crystal, space group, functional, remark, result
NaHf3Zr6Al6C12Bi2, R-3m, DFT-r2SCAN, -, flatness of the equilibrium crystal habit 5.05; percentage area of the main crystallographic form in the equilibrium habit 73 %; weighted surface energy of the Wulff shape 0.75 J m-2; energy of formation for a particle 5 nanometres in size -0.565 eV per atom; equilibrium morphology sphericity 0.60
Ag4TeO5, C2/c, r²SCAN+rVV10, with most of the surface rearranged, flatness of the equilibrium crystal habit 1.21; percentage area of the main crystallographic form in the equilibrium habit 25 %; weighted surface energy of the Wulff shape 0.84 J m-2
NaBC7, Pmm2, DFT-r2SCAN, -, flatness of the equilibrium crystal habit 6.45; percentage area of the main crystallographic form in the equilibrium habit 67 %; weighted surface energy of the Wulff shape 0.94 J m-2; energy of formation for a particle 5 nanometres in size 0.055 eV per atom
K2MgSiS4, I-42m, r²SCAN+rVV10, -, flatness of the equilibrium crystal habit 1; equilibrium morphology sphericity 0.87; energy of formation for a particle 5 nanometres in size -1.296 eV per atom
Tl2TiF6, P63mc, DFT-r2SCAN, with most of the surface rearranged, flatness of the equilibrium crystal habit 1
La4Si3O12, I-43d, DFT-r2SCAN, with most of the surface rearranged, flatness of the equilibrium crystal habit 1; crystal elongation from the Wulff construction 1; equilibrium morphology sphericity 0.96
RbNaCaLu4O8, Cmc21, DFT-r2SCAN, -, flatness of the equilibrium crystal habit 1.12; weighted surface energy of the Wulff shape 0.96 J m-2; energy of formation for a particle 5 nanometres in size -3.127 eV per atom
Ba3VO5, P4/mmm, DFT-r2SCAN, -, flatness of the equilibrium crystal habit 1.46; crystal elongation from the Wulff construction 1
Hf7TeO16, C2, DFT-r2SCAN, -, flatness of the equilibrium crystal habit 9.48; percentage area of the main crystallographic form in the equilibrium habit 83 %; weighted surface energy of the Wulff shape 0.30 J m-2
Ag2SnSe2S, Cmc21, r²SCAN+rVV10, -, flatness of the equilibrium crystal habit 1.43; percentage area of the main crystallographic form in the equilibrium habit 40 %; weighted surface energy of the Wulff shape 0.35 J m-2
Ba2Ti2Si3O12, P213, DFT-r2SCAN, -, flatness of the equilibrium crystal habit 1; crystal elongation from the Wulff construction 1; equilibrium morphology sphericity 0.95
K2TlIn9Ga6O24, C2/m, DFT-r2SCAN, -, flatness of the equilibrium crystal habit 2.72; percentage area of the main crystallographic form in the equilibrium habit 64 %
TaW10Mo3As, P4/nmm, DFT-r2SCAN, -, flatness of the equilibrium crystal habit 15.08; percentage area of the main crystallographic form in the equilibrium habit 89 %; weighted surface energy of the Wulff shape 0.52 J m-2; equilibrium morphology sphericity 0.35
lutetium oxyhydroxide (LuO(OH)), Amm2, DFT-r2SCAN, with most of the surface rearranged, flatness of the equilibrium crystal habit 1.22; percentage area of the main crystallographic form in the equilibrium habit 33 %; weighted surface energy of the Wulff shape 0.73 J m-2; energy of formation for a particle 5 nanometres in size -2.597 eV per atom
wurtzite magnesium telluride, -, r²SCAN+rVV10, -, flatness of the equilibrium crystal habit 1; weighted surface energy of the Wulff shape 0.49 J m-2; energy of formation for a particle 5 nanometres in size -0.897 eV per atom
NaLiLa7Co4Zn4B4, I4mm, r²SCAN+rVV10, -, flatness of the equilibrium crystal habit 2.48; percentage area of the main crystallographic form in the equilibrium habit 55 %; weighted surface energy of the Wulff shape 0.85 J m-2; energy of formation for a particle 5 nanometres in size -0.151 eV per atom; equilibrium morphology sphericity 0.78
CsCu2NbSe2S2, Ama2, r²SCAN+rVV10, -, flatness of the equilibrium crystal habit 2.01; percentage area of the main crystallographic form in the equilibrium habit 48 %; weighted surface energy of the Wulff shape 0.39 J m-2
NaLi2In3Rh4F24, R-3, DFT-r2SCAN, with most of the surface rearranged, flatness of the equilibrium crystal habit 1.57; percentage area of the main crystallographic form in the equilibrium habit 39 %; weighted surface energy of the Wulff shape 0.69 J m-2; energy of formation for a particle 5 nanometres in size -2.306 eV per atom
η-carbide-type Hf4Ni2O, -, DFT-r2SCAN, -, flatness of the equilibrium crystal habit 1; crystal elongation from the Wulff construction 1
molybdenum dioxide (MoO2), I4/m, DFT-r2SCAN, -, flatness of the equilibrium crystal habit 1; crystal elongation from the Wulff construction 1.37; energy of formation for a particle 5 nanometres in size -1.912 eV per atom
ordered CsIn0.5Ga0.5F3, R3, DFT-r2SCAN, -, flatness of the equilibrium crystal habit 1
RbAsSeS5, Pmn21, r²SCAN+rVV10, -, flatness of the equilibrium crystal habit 1.08